Zn2Si2As3P [C2] by r2SCAN with spin–orbit coupling -> S_undoped(900 K) with DOS scattering 89 μV K⁻¹
CdAlAsSe [R3m] by r2SCAN with spin–orbit coupling -> S_undoped(900 K) with DOS scattering -874 μV K⁻¹
Sr2Ca3Sb4 [P21/c] by r2SCAN with spin–orbit coupling (remark: The undoped crystal's own electrons and holes change the coefficient by 10 μV/K or more up to 10¹⁸ per cm³ at 300 K, up to 10²⁰ at 600 K and up to 10²⁰ at 900 K, and the second set's often at heavier doping and lower temperature too. Those values, of which some even have their sign reversed, hang on the gap, and on giving electrons and holes the same relaxation time. r2SCAN usually makes a gap too narrow. HSE06 gives these bands a gap of 0.52 eV) -> S_undoped(300 K) with DOS scattering 386 μV K⁻¹, S_undoped(600 K) with DOS scattering 106 μV K⁻¹, S_undoped(900 K) with DOS scattering -17 μV K⁻¹
Ba3As2P [P-62m] by r2SCAN with spin–orbit coupling (remark: The undoped crystal's own electrons and holes change the coefficient by 10 μV/K or more up to 10¹⁸ per cm³ at 600 K and up to 10²⁰ at 900 K, and the second set's often at heavier doping and lower temperature too. Those values, of which some even have their sign reversed, hang on the gap, and on giving electrons and holes the same relaxation time. r2SCAN usually makes a gap too narrow. HSE06 gives these bands a gap of 0.91 eV) -> S_undoped(300 K) with DOS scattering -880 μV K⁻¹, S_undoped(600 K) with DOS scattering -516 μV K⁻¹, S_undoped(900 K) with DOS scattering -349 μV K⁻¹